- MgTe (space group R-3m), +1% biaxial strain in the (0001) plane, other dimensions held: HSE06+D3(BJ) (remark: without LO-TO splitting) highest optical phonon frequency at Γ 265 1/cm
- Zn2BiSbO6 (space group R-3): r2SCAN+D3(BJ) E<sub>form</sub> -1.53 eV per atom
- ordered Hg<sub>0.75</sub>Zn<sub>0.25</sub>Se<sub>0.5</sub>S<sub>0.25</sub>Te<sub>0.25</sub> (space group Cm, monoclinic): HSE06 volume 28.2 Å3/atom
- La2InGa (space group P4/mmm): HSE06 (remark: without LO-TO splitting) highest optical phonon frequency at Γ 119 1/cm
- In<sub>3</sub>SeS (space group P2/m, monoclinic): HISS density of electronic states g(E) within roughly 0.4 eV on either side of the Fermi level 0.141 states/eV per atom, ΔE<sub>mix</sub> vs. R-3m In<sub>3</sub>Se<sub>2</sub> and R-3m In<sub>3</sub>S<sub>2</sub> 5.278 meV atom⁻¹
- Mg<sub>2</sub>In (space group Immm, orthorhombic): HSE06 v<sub>t</sub> (polycrystal) 2.138 km/s, θ<sub>D</sub> from the mean sound velocity 250.8 K
- ScAl<sub>5</sub>N<sub>6</sub> (space group P-4m2, tetragonal): MS1 (remark: doubtful) direction-averaged hole mass m<sub>h</sub> (harmonic mean) 1.257 m0
- Zn<sub>3</sub>In<sub>2</sub>O<sub>6</sub> (space group R3m, rhombohedral): HSE06 E<sub>form</sub> -1.51 eV per atom